- HfNb3Sn2 (space group Amm2, no. 38): DFT (r2SCAN) mass density 9.754 g/cm^3, mean NN distance 2.925 Å, unit-cell parameter a 5.069 Å, b-axis lattice constant 5.070 Å, lattice parameter c 9.203 Å, Nb–neighbour distance averaged over the 14 closest atoms 3.151 Å
- Be5Pt (space group F-43m, no. 216), ε_biax = -1.2% in the (001) plane: DFT (r2SCAN) mass density 7.682 g/cm^3, mean NN distance 2.197 Å, shortest bond length from Be to its first coordination sphere 2.073 Å, d_max from Be to its first coordination shell 2.564 Å, out-of-plane strain normal to (001) 0.308 %
- Mn3N (space group P6_322, no. 182): DFT-PBEsol (remark: not the ground state) mass density 7.913 g/cm^3, mean NN distance 1.868 Å, unit-cell parameter a 4.511 Å, lattice parameter c 4.259 Å, average Mn-site bond length (2 nearest neighbors) 1.868 Å
- Mg2ZrZn6 (space group P6/mmm, no. 191): DFT (r2SCAN) mass density 5.910 g/cm^3, mean NN distance 2.661 Å, unit-cell parameter a 7.623 Å, lattice parameter c 2.971 Å, average Zr-site bond length (14 nearest neighbors) 2.955 Å